First-principles data

| Compound | Case | Functional | Remark | Result |
|---|---|---|---|---|
| neutral K atom interacting with a neutral Sb atom in vacuum | head-on impact, CM-frame energies, lowest electronic state obtained | scalar-relativistic LDA | not checked against measurements | distance of closest approach at 1 eV 2.242 angstrom; distance of closest approach at 3 eV 2.016 angstrom; distance of closest approach at 10 eV 1.720 angstrom; distance of closest approach at 30 eV 1.441 angstrom; distance of closest approach at 100 eV 1.130 angstrom; distance of closest approach at 300 eV 0.847 angstrom |
| neutral Nb atom interacting with a neutral Cd atom in vacuum | head-on impact, CM-frame energies, lowest electronic state obtained | scalar-relativistic Hartree-Fock | not checked against measurements | distance of closest approach at 1000 eV 0.695 angstrom; distance of closest approach at 3000 eV 0.4916 angstrom |
| an isolated pair of neutral Ba and Pt atoms | lowest electronic state found, head-on collision, by centre-of-mass energy | scalar-relativistic MP2 | not checked against measurements; less sure, as one determinant describes the pair poorly | distance of closest approach at 1000 eV 0.776 angstrom |
| neutral V atom interacting with a neutral Ba atom in vacuum | head-on impact, CM-frame energies, lowest electronic state obtained | scalar-relativistic PBE0 | not checked against measurements | distance of closest approach at 1 eV 2.079 angstrom; distance of closest approach at 3 eV 1.913 angstrom; distance of closest approach at 10 eV 1.668 angstrom; distance of closest approach at 30 eV 1.412 angstrom; distance of closest approach at 100 eV 1.119 angstrom; distance of closest approach at 300 eV 0.867 angstrom |
| neutral Ge atom interacting with a neutral Sb atom in vacuum | head-on impact, CM-frame energies, lowest electronic state obtained | scalar-relativistic r²SCAN | not checked against measurements | distance of closest approach at 1000 eV 0.652 angstrom; distance of closest approach at 3000 eV 0.4644 angstrom |
| neutral In atom interacting with a neutral W atom in vacuum | head-on impact, CM-frame energies, lowest electronic state obtained | scalar-relativistic LDA | not checked against measurements | distance of closest approach at 300 eV 0.976 angstrom; distance of closest approach at 1000 eV 0.736 angstrom; distance of closest approach at 3000 eV 0.542 angstrom |
| an isolated pair of neutral Cr and Ta atoms | lowest electronic state found, head-on collision, by centre-of-mass energy | scalar-relativistic PBE0 | not checked against measurements; lacks spin-orbit coupling, which matters here | distance of closest approach at 1 eV 1.675 angstrom; distance of closest approach at 3 eV 1.580 angstrom; distance of closest approach at 10 eV 1.418 angstrom; distance of closest approach at 30 eV 1.247 angstrom; distance of closest approach at 100 eV 1.033 angstrom |
| neutral C atom interacting with a neutral Nb atom in vacuum | head-on impact, CM-frame energies, lowest electronic state obtained | scalar-relativistic LDA | not checked against measurements | distance of closest approach at 1000 eV 0.398 angstrom; distance of closest approach at 3000 eV 0.2537 angstrom |
| neutral Cs atom interacting with a neutral Pt atom in vacuum | head-on impact, CM-frame energies, lowest electronic state obtained | scalar-relativistic PBE0 | not checked against measurements; lacks spin-orbit coupling, which matters here | distance of closest approach at 1 eV 1.967 angstrom; distance of closest approach at 3 eV 1.887 angstrom; distance of closest approach at 10 eV 1.728 angstrom; distance of closest approach at 30 eV 1.526 angstrom; distance of closest approach at 100 eV 1.269 angstrom |
| an isolated pair of neutral F and Co atoms | lowest electronic state found, head-on collision, by centre-of-mass energy | scalar-relativistic PBE0 | not checked against measurements | distance of closest approach at 1 eV 1.304 angstrom; distance of closest approach at 3 eV 1.255 angstrom; distance of closest approach at 10 eV 1.144 angstrom; distance of closest approach at 30 eV 0.986 angstrom; distance of closest approach at 100 eV 0.763 angstrom; distance of closest approach at 300 eV 0.567 angstrom |
| neutral B atom interacting with a neutral Rb atom in vacuum | head-on impact, CM-frame energies, lowest electronic state obtained | scalar-relativistic r²SCAN | not checked against measurements | distance of closest approach at 1000 eV 0.3687 angstrom; distance of closest approach at 3000 eV 0.221 angstrom |
| neutral Ca atom interacting with a neutral Ba atom in vacuum | head-on impact, CM-frame energies, lowest electronic state obtained | scalar-relativistic CCSD(T) | not checked against measurements; the basis may hold a barely bound electron too tightly | distance of closest approach at 1000 eV 0.611 angstrom |
| an isolated pair of neutral Ca and Mo atoms | lowest electronic state found, head-on collision, by centre-of-mass energy | scalar-relativistic MP2 | not checked against measurements; less sure, as one determinant describes the pair poorly | distance of closest approach at 1 eV 2.368 angstrom; distance of closest approach at 3 eV 1.912 angstrom |
| neutral H atom interacting with a neutral Rh atom in vacuum | head-on impact, CM-frame energies, lowest electronic state obtained | scalar-relativistic Hartree-Fock | not checked against measurements | distance of closest approach at 1 eV 1.177 angstrom; distance of closest approach at 3 eV 1.076 angstrom; distance of closest approach at 10 eV 0.902 angstrom; distance of closest approach at 30 eV 0.713 angstrom; distance of closest approach at 100 eV 0.512 angstrom; distance of closest approach at 300 eV 0.3445 angstrom |
| neutral O atom interacting with a neutral Hf atom in vacuum | head-on impact, CM-frame energies, lowest electronic state obtained | scalar-relativistic PBE0 | not checked against measurements | distance of closest approach at 300 eV 0.672 angstrom; distance of closest approach at 1000 eV 0.4732 angstrom; distance of closest approach at 3000 eV 0.3219 angstrom |
| an isolated pair of neutral H and Mg atoms | lowest electronic state found, head-on collision, by centre-of-mass energy | scalar-relativistic MP2 | not checked against measurements | distance of closest approach at 1 eV 1.205 angstrom; distance of closest approach at 3 eV 1.083 angstrom; distance of closest approach at 10 eV 0.862 angstrom; distance of closest approach at 30 eV 0.594 angstrom; distance of closest approach at 100 eV 0.3437 angstrom; distance of closest approach at 300 eV 0.2044 angstrom |
| neutral Co atom interacting with a neutral Pd atom in vacuum | head-on impact, CM-frame energies, lowest electronic state obtained | scalar-relativistic ωB97M-V | not checked against measurements | distance of closest approach at 1 eV 1.825 angstrom; distance of closest approach at 3 eV 1.715 angstrom; distance of closest approach at 10 eV 1.519 angstrom; distance of closest approach at 30 eV 1.296 angstrom; distance of closest approach at 100 eV 1.040 angstrom; distance of closest approach at 300 eV 0.814 angstrom |
| neutral Ge atom interacting with a neutral Xe atom in vacuum | head-on impact, CM-frame energies, lowest electronic state obtained | scalar-relativistic LDA | not checked against measurements | distance of closest approach at 1000 eV 0.663 angstrom; distance of closest approach at 3000 eV 0.4688 angstrom |
| an isolated pair of neutral Zr and Tl atoms | lowest electronic state found, head-on collision, by centre-of-mass energy | scalar-relativistic PBE0 | not checked against measurements; lacks spin-orbit coupling, which matters here | distance of closest approach at 1 eV 2.210 angstrom; distance of closest approach at 3 eV 2.076 angstrom; distance of closest approach at 10 eV 1.831 angstrom; distance of closest approach at 30 eV 1.556 angstrom; distance of closest approach at 100 eV 1.244 angstrom |
| neutral Cu atom interacting with a neutral Cd atom in vacuum | head-on impact, CM-frame energies, lowest electronic state obtained | scalar-relativistic LDA | not checked against measurements | distance of closest approach at 1000 eV 0.617 angstrom; distance of closest approach at 3000 eV 0.4462 angstrom |
| neutral Li atom interacting with a neutral Mo atom in vacuum | head-on impact, CM-frame energies, lowest electronic state obtained | scalar-relativistic ωB97M-V | not checked against measurements | distance of closest approach at 1000 eV 0.3164 angstrom; distance of closest approach at 3000 eV 0.1823 angstrom |
| an isolated pair of neutral C and Na atoms | lowest electronic state found, head-on collision, by centre-of-mass energy | scalar-relativistic MP2 | not checked against measurements | distance of closest approach at 1 eV 1.580 angstrom; distance of closest approach at 3 eV 1.464 angstrom; distance of closest approach at 10 eV 1.186 angstrom; distance of closest approach at 30 eV 0.878 angstrom; distance of closest approach at 100 eV 0.620 angstrom; distance of closest approach at 300 eV 0.4348 angstrom |
| neutral Mo atom interacting with a neutral Ta atom in vacuum | head-on impact, CM-frame energies, lowest electronic state obtained | scalar-relativistic r²SCAN | not checked against measurements | distance of closest approach at 300 eV 0.932 angstrom; distance of closest approach at 1000 eV 0.706 angstrom; distance of closest approach at 3000 eV 0.521 angstrom |
| neutral C atom interacting with a neutral Pb atom in vacuum | head-on impact, CM-frame energies, lowest electronic state obtained | scalar-relativistic r²SCAN | not checked against measurements | distance of closest approach at 300 eV 0.676 angstrom; distance of closest approach at 1000 eV 0.4647 angstrom; distance of closest approach at 3000 eV 0.3073 angstrom |